DFT results

formula & system & functional & remark & log10 of the site-normalised net rate (s⁻¹) at 150 °C, parallel reactions not considered & log10 of the site-normalised net rate (s⁻¹) at 250 °C, parallel reactions not considered & log10 of the site-normalised net rate (s⁻¹) at 350 °C, parallel reactions not considered \\
\hline
clean (0001) surface of ruthenium & reaction Hf(NMe2)4 → C8H23HfN4* + H* (by C-H scission; Hf(NMe2)4 = tetrakis(dimethylamido)hafnium) at a full inhibitor layer of 3-hexyne (bound by hexyne → C6H9* + ½ H2; 3.2 per nm²), less one molecule per cell,, A = 1.57 nm², P = 10 Pa & transition-state theory on rev-vdW-DF2//r2SCAN+rVV10 & not checked against measurements; assumes that the H is carried off; with estimated vibrations & -10.7 & -10.0 & -9.4 \\
amorphous SiO2 surface with an OH density of 4.1 nm⁻² & reaction [CO2]H* + RuO4 → [CO2]ORuO2(OH)* at a full inhibitor layer of HCOOH (bound by HCOOH + OH* → CHO2* + H2O; 4.1 per nm²), less one molecule per cell,, A = 1.45 nm², P = 10 Pa & transition-state theory on optB88-vdW//r2SCAN+rVV10 & not checked against measurements; one patch of a glass that a learned potential made; the reference layer relaxed to a lower form; the slab has a lower form; with estimated vibrations & -0.6 & -0.4 & -0.4 \\
clean (110) surface of tungsten & reaction Hf(NEtMe)4 → C12H31HfN4* + H* (by C-H scission; Hf(NEtMe)4 = tetrakis(ethylmethylamido)hafnium) at a full inhibitor layer of bis(dimethylamino)dimethylsilane (bound by SiMe2(NMe2)2 → SiC4H12N* + C2H6N*; 1.3 per nm²), less one molecule per cell,, A = 1.48 nm², P = 10 Pa & transition-state theory on r2SCAN+rVV10 & not checked against measurements; with estimated vibrations & 4.1 & 4.1 & 4.0 \\
amorphous Si3N4 surface with 4.3 NH2 nm⁻² and 4.3 NH nm⁻² & reaction [C2H3O2]* + Ru(dmbd)(CO)3 → [C2H3O2]Ru(dmbd)(CO)2* + CO (Ru(dmbd)(CO)3 = tricarbonyl(2,3-dimethylbutadiene)ruthenium) at a full inhibitor layer of acetic acid (bound by AcOH + NH2* → C2H3O2* + NH3; 4.3 per nm²), A = 1.16 nm², P = 10 Pa & transition-state theory on optB88-vdW//r2SCAN+rVV10 & not checked against measurements; a spectator ligand has slipped on or left its metal; from a constrained structure, not a true saddle; its edge-sharing tetrahedra may be unusually reactive; one patch of a glass that a learned potential made; the slab has a lower form; the true top may be higher; with estimated vibrations & -16.3 & -13.9 & -12.2 \\